Within binary-encounter-Bethe (BEB) theory on Hartree-Fock orbitals with an ωB97M-V threshold, gaseous BMe2(NHtBu) (name: (tert-butylamino)dimethylborane) (remark: not checked against measurements) is found to have a total EI cross section (10 eV) of 0.0960 Å², a total EI cross section (12 eV) of 0.407 Å², a total EI cross section (15 eV) of 1.77 Å², a total EI cross section (20 eV) of 6.27 Å², a total EI cross section (30 eV) of 13.1 Å² and a total EI cross section (50 eV) of 18.9 Å².

gaseous ZrF2Cl (name: chlorodifluorozirconium) was studied in binary-encounter-Bethe (BEB) theory on Hartree-Fock orbitals with an ωB97M-V threshold (remark: not checked against measurements; Hartree-Fock's electronic state may differ from DFT's), where its total EI cross section (10 eV) equals 0.206 Å², its total EI cross section (12 eV) equals 0.416 Å², its total EI cross section (15 eV) equals 1.07 Å², its total EI cross section (20 eV) equals 2.70 Å², its total EI cross section (30 eV) equals 5.34 Å² and its total EI cross section (50 eV) equals 7.69 Å².

gaseous SiF2(OtBu) (name: (tert-butoxo)difluorosilicon) was studied in binary-encounter-Bethe (BEB) theory on Hartree-Fock orbitals with an ωB97M-V threshold (remark: not checked against measurements), where its total EI cross section (10 eV) equals 0.0991 Å², its total EI cross section (12 eV) equals 0.273 Å², its total EI cross section (15 eV) equals 0.885 Å², its total EI cross section (20 eV) equals 3.47 Å², its total EI cross section (30 eV) equals 8.47 Å² and its total EI cross section (50 eV) equals 13.3 Å².

gaseous Ir(allyl)(CO)2 (name: (allyl)dicarbonyliridium) was studied in binary-encounter-Bethe (BEB) theory on Hartree-Fock orbitals with an ωB97M-V threshold (remark: not checked against measurements; Hartree-Fock's electronic state may differ from DFT's), where its total EI cross section (10 eV) equals 0.336 Å², its total EI cross section (12 eV) equals 1.31 Å², its total EI cross section (15 eV) equals 3.01 Å², its total EI cross section (20 eV) equals 6.29 Å², its total EI cross section (30 eV) equals 11.9 Å² and its total EI cross section (50 eV) equals 16.8 Å².

gaseous InMe2I (name: iododimethylindium) was studied in binary-encounter-Bethe (BEB) theory on Hartree-Fock orbitals with an ωB97M-V threshold (remark: not checked against measurements), where its total EI cross section (10 eV) equals 0.317 Å², its total EI cross section (12 eV) equals 1.67 Å², its total EI cross section (15 eV) equals 3.72 Å², its total EI cross section (20 eV) equals 7.36 Å², its total EI cross section (30 eV) equals 11.7 Å² and its total EI cross section (50 eV) equals 14.9 Å².

gaseous Li(OH) (name: hydroxolithium) was studied in binary-encounter-Bethe (BEB) theory on Hartree-Fock orbitals with an ωB97M-V threshold (remark: not checked against measurements), where its total EI cross section (10 eV) equals 0.172 Å², its total EI cross section (12 eV) equals 0.636 Å², its total EI cross section (15 eV) equals 1.26 Å², its total EI cross section (20 eV) equals 2.21 Å², its total EI cross section (30 eV) equals 3.33 Å² and its total EI cross section (50 eV) equals 4.20 Å².

Within binary-encounter-Bethe (BEB) theory on Hartree-Fock orbitals with an ωB97M-V threshold, gaseous PdO (name: palladium monoxide) (remark: not checked against measurements; Hartree-Fock's electronic state may differ from DFT's) is found to have a total EI cross section (10 eV) of 0.0527 Å², a total EI cross section (12 eV) of 0.265 Å², a total EI cross section (15 eV) of 1.09 Å², a total EI cross section (20 eV) of 2.57 Å², a total EI cross section (30 eV) of 4.57 Å² and a total EI cross section (50 eV) of 6.33 Å².

Within binary-encounter-Bethe (BEB) theory on Hartree-Fock orbitals with an ωB97M-V threshold, gaseous SnCl(NH2)2 (name: diamidochlorotin) (remark: not checked against measurements) is found to have a total EI cross section (10 eV) of 0.226 Å², a total EI cross section (12 eV) of 0.605 Å², a total EI cross section (15 eV) of 2.10 Å², a total EI cross section (20 eV) of 4.81 Å², a total EI cross section (30 eV) of 8.50 Å² and a total EI cross section (50 eV) of 11.4 Å².

gaseous TeI (name: tellurium monoiodide) was studied in binary-encounter-Bethe (BEB) theory on Hartree-Fock orbitals with an ωB97M-V threshold (remark: not checked against measurements), where its total EI cross section (10 eV) equals 0.506 Å², its total EI cross section (12 eV) equals 1.58 Å², its total EI cross section (15 eV) equals 3.86 Å², its total EI cross section (20 eV) equals 6.55 Å², its total EI cross section (30 eV) equals 9.37 Å² and its total EI cross section (50 eV) equals 10.7 Å².

Within binary-encounter-Bethe (BEB) theory on Hartree-Fock orbitals with an ωB97M-V threshold, gaseous Si(SiH3)Cl (name: chloro(silyl)silicon) (remark: not checked against measurements) is found to have a total EI cross section (10 eV) of 0.439 Å², a total EI cross section (12 eV) of 1.01 Å², a total EI cross section (15 eV) of 2.53 Å², a total EI cross section (20 eV) of 5.39 Å², a total EI cross section (30 eV) of 8.98 Å² and a total EI cross section (50 eV) of 11.2 Å².

Within binary-encounter-Bethe (BEB) theory on Hartree-Fock orbitals with an ωB97M-V threshold, gaseous NiCl2(py) (name: dichloro(pyridine)nickel) (remark: not checked against measurements; Hartree-Fock's electronic state may differ from DFT's) is found to have a total EI cross section (10 eV) of 0.00695 Å², a total EI cross section (12 eV) of 0.481 Å², a total EI cross section (15 eV) of 2.77 Å², a total EI cross section (20 eV) of 6.79 Å², a total EI cross section (30 eV) of 12.9 Å² and a total EI cross section (50 eV) of 18.4 Å².

gaseous AlI3 (name: aluminium triiodide) was studied in binary-encounter-Bethe (BEB) theory on Hartree-Fock orbitals with an ωB97M-V threshold (remark: not checked against measurements), where its total EI cross section (10 eV) equals 0.0678 Å², its total EI cross section (12 eV) equals 1.50 Å², its total EI cross section (15 eV) equals 5.14 Å², its total EI cross section (20 eV) equals 10.1 Å², its total EI cross section (30 eV) equals 15.2 Å² and its total EI cross section (50 eV) equals 17.9 Å².